compound	symmetry	case	method	remark	result
baddeleyite-type HfO$_{2}$	-	Li–Sn complex (Li$_\text{i}$–Sn$_\text{Hf}$), net spin 1 μB at charge 0 and 0 μB at charge -1, in a metastable form at charge 0	DD-r2SCAN	one charge is never the lowest (negative U); such values missed their lab check	reorganization energy in charge state 0, from the optimized geometry of charge state -1 1.23 eV; mean number of phonons emitted (Huang–Rhys factor) on relaxing in charge state 0 from the charge -1 geometry 26; effective vibrational quantum ħΩ at charge 0 along the generalized coordinate Q between charge states 0 and -1 43 meV; reorganization energy in charge state -1, from the optimized geometry of charge state 0 1.19 eV; mean number of phonons emitted (Huang–Rhys factor) on relaxing in charge state -1 from the charge 0 geometry 26; effective vibrational quantum ħΩ at charge -1 along the generalized coordinate Q between charge states 0 and -1 41 meV
alpha-Al2O3	R-3c	interstitial Ni, net spin 2 μB at charge +2 and 1 μB at charge +1	HISS	such values missed their lab check	reorganization energy in charge state +2, from the optimized geometry of charge state +1 1.61 eV; mean number of phonons emitted (Huang–Rhys factor) on relaxing in charge state +2 from the charge +1 geometry 20; effective vibrational quantum ħΩ at charge +2 along the generalized coordinate Q between charge states +2 and +1 72 meV; reorganization energy in charge state +1, from the optimized geometry of charge state +2 1.61 eV; mean number of phonons emitted (Huang–Rhys factor) on relaxing in charge state +1 from the charge +2 geometry 21; effective vibrational quantum ħΩ at charge +1 along the generalized coordinate Q between charge states +2 and +1 71 meV
diamond cubic Si	Fd-3m	Bi on Si's site next to Bi on Si's site, net spin 0 μB at charge +2 and 1 μB at charge +1	HISS	one charge is never the lowest (negative U); the pair isn't bound at some charges; such values missed their lab check	reorganization energy in charge state +2, from the optimized geometry of charge state +1 0.01 eV; mean number of phonons emitted (Huang–Rhys factor) on relaxing in charge state +2 from the charge +1 geometry 0.60; effective vibrational quantum ħΩ at charge +2 along the generalized coordinate Q between charge states +2 and +1 24 meV; reorganization energy in charge state +1, from the optimized geometry of charge state +2 0.01 eV; mean number of phonons emitted (Huang–Rhys factor) on relaxing in charge state +1 from the charge +2 geometry 0.58; effective vibrational quantum ħΩ at charge +1 along the generalized coordinate Q between charge states +2 and +1 24 meV